DFT results

According to r2SCAN+rVV10, a (101)-oriented surface of Li2MgSiTe4 (I-42m, #121) has an ionization potential of 5.03 eV.
According to r2SCAN+rVV10, Li$_2$ZnSiTe$_2$Se$_2$ (#7) has a density of 4.27 g/cm³, an energy above competing phases of 34 meV/atom and a cohesive energy of 3.28 eV/atom.